Computed values

bare Cu(111) surface, reaction Ru(dmbd)(CO)3 → Ru(dmbd)(CO)2* + CO* (Ru(dmbd)(CO)3 = tricarbonyl(2,3-dimethylbutadiene)ruthenium) at a full inhibitor layer of 3-hexyne (bound by hexyne → C6H9* + ½ H2; 2.7 per nm²), less one molecule per cell,, 1.48 nm² periodic slab model | rev-vdW-DF2//r2SCAN+rVV10 (remark: not checked against measurements; the inhibitors move aside, over an unknown barrier; the top may be a constrained point on the way into the layer) | ΔE_TS (vs. separated reactants): 0.52 eV
non-crystalline InGaZnO4, O atom (neighbours Ga at 1.84 Å (which has 4 O), In at 2.06 Å (4 O), In at 2.22 Å (6 O); 2.46 Å from the defect) at an O vacancy (charge +2; the missing O was bonded to 2 In and 1 Ga; nearest metals Ga at 2.1 Å, In at 2.5 Å, In at 2.5 Å, Ga at 2.6 Å and Ga at 3.3 Å) | HSE06 ΔSCF on r2SCAN geometries (remark: not checked against measurements; a learned potential made the glass; without the cell's charged background, about 0.2 eV higher per unit of positive charge) | O 1s BE shift vs. mean O BE of the defect-free film: 0.35 eV
isolated Al⁰–Y⁰ atom pair, lowest-lying state found, unrestricted orbitals | scalar-relativistic r2SCAN | S² expectation value at an internuclear distance of 1.8 Å: 0.00 | S² expectation value at an internuclear distance of 2 Å: 2.03 | S² expectation value at an internuclear distance of 2.2 Å: 2.05 | S² expectation value at an internuclear distance of 2.4 Å: 2.72
4H-carborundum [P63mc, no. 186], (C(i) + O(i)) complex, 4H polytype, charge +2, on the C site with 4 Si at 1.88 to 1.90 Å, atom: C with 2 C at 1.39 to 1.43 Å and 1 Si at 1.75 Å, part of the defect | r2SCAN | net Bader charge on C in the ground state: -0.81 e
a-MoO3 with 4.1 OH/nm² (Mo native oxide model), reaction O-H* + HfCp2Cl2 → O-Hf(C5H5)2Cl* + HCl (HfCp2Cl2 = dichlorobis(cyclopentadienyl)hafnium), 1.46 nm² periodic slab model | r2SCAN+rVV10 (remark: this method missed its lab check on barriers; from a constrained structure, not a true saddle; one patch of a glass that a learned potential made) | activation barrier relative to the adsorbed state: 0.02 eV | ΔE_TS (vs. separated reactants): -1.01 eV
CH3NCH2 adsorbed on the (110) facet of Al3Ta with Al as the terminating layer | r2SCAN+rVV10//rev-vdW-DF2 (remark: the same calculation in rev-vdW-DF2 missed its lab check on binding energies) | ΔG_ads (harmonic approximation, 200 °C, 10 Pa): -0.29 eV | ΔG_ads (harmonic approximation, 300 °C, 10 Pa): -0.01 eV | ΔG_ads (harmonic approximation, 400 °C, 10 Pa): 0.26 eV
the gas-phase dissociative electron attachment e⁻ + GeCl3Br → GeCl3 + Br⁻ | CCSD(T)//ωB97X-D3(BJ) (remark: not checked against measurements) | 0 K thermochemical limit for the reaction: -0.04 eV
adsorbate-free Si(001)-(2x1), band of the symmetric stretch of H bonded to two Si (one mode per cell) at the reacting site after the step Si2H6(g) → Si2H5* + H* (at the two atoms of one dimer (bare Si and bare Si)), slab model with a cell area of 2.4 nm² | r2SCAN+rVV10 (remark: not checked against measurements; this method's intensities are noisy on Si and Ge, and weak ones by twofold or more; the product may have lower forms) | IR intensity per cell with the field normal to the surface: 9.1 km/mol
zinc blende SiGe, Rh(Si) center, ordered alloy, total magnetic moment 1 μB for q = 0 and 0 μB for q = -1 | HSE06 + one-dimensional multiphonon theory (remark: the same atoms are lower as another defect; from an extrapolated curve; depends on where the coupling is taken; such values missed their lab check badly, and real capture can be far faster) | direct MPE electron capture cross section at room temperature (initial charge 0): 1.6e-15 cm² | direct MPE electron capture cross section at 150 K (initial charge 0): 1.1e-15 cm² | direct MPE electron capture cross section at 450 K (initial charge 0): 1.6e-15 cm² | direct multiphonon rate coefficient for electron capture at room temperature into the defect with initial charge q = 0: 3.2e-08 cm³/s | activation energy of the electron capture cross-section near 300 K, charge state 0: 0.01 eV
an extra Ru atom in organosilicate glass (SiCOH) with two methyl groups to three Si, charge +1, mean over cells' lowest sites | r2SCAN (remark: this method missed its lab check; the glass is a bond-switching model) | minimum interatomic distance to Ru: 2.24 angstrom
pristine (-111) facet of m-HfO2, C atom (bonded to 3 H and Si; one of 3 alike) of intact adsorbed SiMe3Cl, coverage 0.76 × 10¹⁴ cm⁻² | r2SCAN on r2SCAN+rVV10 geometries (remark: at best metastable, as a reacted form is lower) | net Bader charge of the carbon atom in the ground state: -0.76 e | Q_Bader of C (final state, incl. core-hole charge): -1.40 e | increase in the adsorbate's Bader electron population with the core hole (an overestimate of the charge transfer): 0.08 | full span of initial-state C 1s XPS shifts within the set of like atoms (highest − lowest): 0.34 eV
platinum (Pt) [Fm-3m, no. 225], Cl–vacancy complex, Cl adjacent to 9 Pt, relative to the vacancy-free host and Cl2 gas | r2SCAN+rVV10 on rescaled r2SCAN geometries (remark: not checked against measurements; run without spin, though r2SCAN would give the crystal moments) | energy of solution ΔE_sol (ZPE not included): 2.50 eV | solution energy with zero-point vibrational energy (ZPVE) evaluated at the r2SCAN level: 2.52 eV
WF6 on AlN(0001) where each top Al atom carries either NH2 (three in four) or NH3 (one in four), molecularly adsorbed at 1.00 per nm² | HSE06-D3//r2SCAN+rVV10 (remark: not checked against measurements; the gap nearly closes, so it's sensitive to the cell and method; the slab has an unscreened polarization field) | E_ads (negative for stable adsorption): -0.34 eV
β-Ga2O3 [C2/m], vacancy on O's site, threefold (two tetrahedral Ga neighbors) O site, charge +2 | HSE06 (partly with r2SCAN force constants) + T-matrix (remark: not checked against measurements; the defect's scattering is probably a little low; a weak resonance can come from the cell's size; a lower structure may have been missed; this charge state may not be the stable one) | resonance frequency for phonon scattering: 1.9 THz
free-standing 2H-WSe2 monolayer with Zr at the W site | HSE06 (remark: a lower bound, as the guest's own compounds aren't counted; not checked against measurements) | neutral defect formation energy under W-rich conditions, with μ_Zr referenced to hcp Zr: -0.98 eV | neutral defect formation energy under Se-rich conditions, with μ_Zr referenced to hcp Zr: -2.92 eV
perovskite SrTiO3:Al,F (1 Al_Ti + 1 F_O per 8 f.u.), most favorable arrangement found, P1 symmetry, no external stress | PBEsol (remark: not checked against measurements; its symmetry isn't settled) | lowest Γ-point optical phonon frequency (40-atom cell, no LO-TO splitting): 25 cm-1 | highest optic-mode wavenumber at the Brillouin-zone centre (cell of 40 atoms, LO–TO splitting omitted): 826 cm-1
reaction Ru(tmm)* → Ru(CH2C(CH)CH2)* + H* on Ru/Si-terminated CsCl-type RuSi(110), tmm: trimethylenemethane | RPBE//rev-vdW-DF2 (remark: this method puts whole depositions too far uphill) | reaction energy E_rxn, non-interacting separate adsorbates: 0.39 eV
α-quartz SiO2 [P3221], Mg on Si's site next to P on Si's site, charge 0, spin 1/2, about C1 symmetry, nucleus: O with 2 Si at 1.60 to 1.62 Å, 2.57 Å from the atom with the most spin | r2SCAN on HSE06 geometries (remark: HSE06, which gave the structure, may spread the hole too far) | ¹⁷O quadrupolar coupling constant C_Q: -4.98 MHz | site spin magnetisation (Voronoi-cell integration): 0.058 electrons
hexagonal lanthanum sesquioxide [P-3m1, no. 164], Zn(La) center, total magnetization (μB): 1 for q = 0, 0 for q = -1 | DD-r2SCAN (remark: the same atoms are lower as another defect; such values missed their lab check) | spectral width of the emission at T = 0 K (e⁻ capture, initial q = 0): 0.47 eV
Si3N4 (amorphous, 4.3 NH2 + 4.3 NH per nm²), surface Si atom (bonded to 3 N, and to F of the adsorbate; 1.8 Å below the adsorbate-free surface's top heavy atom; Si-N 1.73 to 1.76 Å, Si-adsorbate F 1.61 Å) beside reacted F2 (split into 2 × F (on Si)), coverage 0.86 × 10¹⁴ cm⁻² | PBEsol ΔSCF on r2SCAN+rVV10 geometries (remark: its lab check passed, but had no case like this; one small patch, and a learned potential made the glass; the surface is metastable, as it has a lower form; other products may be lower) | Si 2p3/2 core-electron binding energy (CEBE) from the adsorbate-free substrate's vacuum level on a scale anchored to one measured line: 105.74 eV | ΔBE(Si 2p3/2) vs. the substrate peak: 0.63 eV
amorphous In-Ga-Zn oxide (In:Ga:Zn = 3:2:1), O atom (bonded to 2 In and 1 Ga; 2.63 Å from the defect) at interstitial H (charge -1; as H on metal; nearest metals Ga at 1.6 Å, In at 2.5 Å, In at 2.7 Å, Ga at 3.2 Å and Ga at 3.3 Å) | LAK on r2SCAN geometries (remark: such values missed their lab check; a learned potential made the glass; usually not the lowest form at this charge; includes a lasting rearrangement of the glass) | nuclear quadrupole coupling constant C_Q of ¹⁷O: 6.18 MHz
WO3 [P21/c], H on O's site, on the 4e site with 2 W neighbours at a mean 1.91 Å, in the growth that favours it most, with chemical potentials relative to the elements of -0.71 eV for H and -2.3 eV for O | r2SCAN with HSE06 band edges (remark: a lower state may be missing; not checked against measurements) | formation energy at the VBM for charge state +1: -0.83 eV | defect formation energy at mid-gap: 0.72 eV
gaseous CrO3, name: chromium trioxide | r2SCAN-D4//ωB97X-D3(BJ) (remark: not checked against measurements; the double hybrid and the other functionals disagree) | IP_vert: 11.65 eV | electron affinity (vertical): 3.30 eV | adiabatic electron affinity: 3.61 eV | anion vertical detachment energy: 3.72 eV
adsorbed atomic H on Si-terminated NiSi2(111) | RPBE//rev-vdW-DF2 (remark: the same calculation in rev-vdW-DF2 missed its lab check) | formation energy w.r.t. H2 gas: -0.22 eV
pristine Rh(111), surface Rh atom (bonded to 9 Rh, and to Cl and Hf of the adsorbate; 0.1 Å above the adsorbate-free surface's top heavy atom; one of 2 alike) beside the adsorbed product of the step HfCl4 → HfCl3* + Cl*, coverage 1.01 × 10¹⁴ cm⁻² | r2SCAN ΔSCF on r2SCAN+rVV10 geometries (remark: its lab check passed, but had no case like this; the product may have lower forms) | Rh 3d5/2 BE (vs. E_F, one-point calibration to experiment): 306.92 eV | ΔBE(Rh 3d5/2) vs. the substrate peak: -0.30 eV | initial-state term of ΔE_B(Rh 3d5/2) relative to the substrate line: -0.38 eV | final-state component of the Rh 3d5/2 CLS (referenced to the substrate line): 0.08 eV
amorphous 2:3:1 indium-gallium-zinc oxide, Ga atom (bonded to 4 O; to 5 O without the defect; 2.46 Å from the defect) at an O vacancy holding two H (charge +2; as one H on metal and a hydroxyl; the missing O was bonded to 1 In and 2 Ga; nearest metals Ga at 2.0 Å, In at 2.0 Å, Ga at 2.5 Å, Zn at 3.5 Å and Ga at 3.5 Å) | r2SCAN (remark: such values missed their lab check; a learned potential made the glass) | NQCC C_Q for Ga-71: 11.9 MHz | electric field gradient asymmetry parameter: 0.76
ZrO2:La,Ga (antipolar Pbca, La = 3.12% of cations, Ga = 3.12% of cations, compensating V_O = 1.56% of O sites), fully relaxed Zr30LaGaO63 supercell, one special quasi-random structure | LDA (remark: not checked against measurements) | ΔE vs. Pca2_1: -16.7 meV per formula unit
substitutional F on the O site in amorphous In-Ga-O (In:Ga = 1:1), on a fourfold O site with Ga (1.98, 2.04 Å) and In (2.16, 2.54 Å) neighbors in the pristine host, Fermi energy at the conduction band edge, with respect to ½F2 and ½O2 | HISS (remark: a learned potential made the glass; not checked against measurements; one site in one model) | formation energy of the defect in the +1 charge state: -0.42 eV | formation energy of the defect in the -1 charge state: 0.65 eV
gas-phase reaction TiEt → Ti + Et | a collision-limit estimate on PBE0-D3(BJ) (remark: not checked against measurements; a ground state's spin is unsure) | maximum possible log10 k∞ at 200 °C, k∞ in s⁻¹: -7.4 | maximum possible log10 k∞ at 300 °C, k∞ in s⁻¹: -3.2 | maximum possible log10 k∞ at 400 °C, k∞ in s⁻¹: -0.3
OH-terminated amorphous Al2O3 (7.2 OH nm⁻²), reaction O-[C3H9Si]* + MoO2Cl2 → O-MoOCl2(O[C3H9Si])* at a full inhibitor layer of hexamethyldisilazane (bound by SiMe3(NHSiMe3) + H* → SiC3H9* + SiC3H11N; 2.7 per nm²), 1.11 nm² surface unit cell, gas-phase pressure of 10 Pa | transition-state theory on r2SCAN+rVV10 (remark: not checked against measurements; one patch of a glass that a learned potential made; the product can fall back, so it assumes a further step that takes 1 s; the slab has a lower form; with estimated vibrations) | log10 of the site-normalised net rate (s⁻¹) at 250 °C, parallel reactions not considered: -10.0 | log10 of the site-normalised net rate (s⁻¹) at 400 °C, parallel reactions not considered: -10.4 | log10 of the site-normalised net rate (s⁻¹) at 550 °C, parallel reactions not considered: -10.9
gaseous GeCl3(OAc), name: (acetato)trichlorogermane | binary-encounter-Bethe (BEB) theory on Hartree-Fock orbitals with an ωB97M-V threshold (remark: not checked against measurements) | electron-impact TICS at 100 eV: 17.3 Å² | electron-impact TICS at 200 eV: 14.0 Å² | electron-impact TICS at 500 eV: 8.32 Å² | electron-impact TICS at 1000 eV: 5.07 Å²
gaseous NiCl2, name: nickel dichloride | CCSD(T)//ωB97X-D3(BJ) (remark: not checked against measurements) | IP_vert: 11.46 eV | electron affinity (vertical): 3.02 eV | adiabatic electron affinity: 3.05 eV | anion vertical detachment energy: 3.20 eV